{"compound": "m-HfO2", "system": "S_O, charge +1, spin 1/2, on the O site with 3 Hf at a mean 2.08 Å, about C1 symmetry, nucleus: Hf with 6 O at 2.06 to 2.17 Å and 1 S at 2.44 Å, 2.44 Å from the atom with the most spin", "method": "PBEsol on HSE06 geometries", "remark": "this charge is never the stable one", "spin-up minus spin-down electron count in the atom's Voronoi cell [electrons]": 0.001}
{"compound": "diamond cubic Si", "space_group": "Fd-3m, cubic", "system": "Pt_Si, charge -1, spin 1/2, about C1 symmetry, nucleus: Si with 4 Si at 2.35 to 2.36 Å, 5.97 Å from the atom with the most spin, mean of 2 alike", "method": "PBEsol on HSE06 geometries", "remark": "not the lowest state that a search found; the ground state is unsure", "spin-up minus spin-down electron count in the atom's Voronoi cell [electrons]": 0.026}
{"compound": "β-Si3N4", "space_group": "P63/m", "system": "Ti on Si's site, charge -2, spin 1, about Cs symmetry, nucleus: Ti with 5 N at 1.96 to 2.67 Å, part of the defect and with the most spin", "method": "PBEsol on HSE06 geometries", "spin-up minus spin-down electron count in the atom's Voronoi cell [electrons]": 1.269}
{"compound": "4H-SiC", "space_group": "P63mc, hexagonal", "system": "nearest-neighbor v_Si–N_C pair, 4H polytype, charge -2, spin 1/2, on the hexagonal site of C and the quasi-cubic site of Si, about C1 symmetry, nucleus: C with 4 Si at 1.87 to 1.90 Å, 2.91 Å from the atom with the most spin", "method": "r2SCAN on HSE06 geometries", "spin-up minus spin-down electron count in the atom's Voronoi cell [electrons]": 0.039}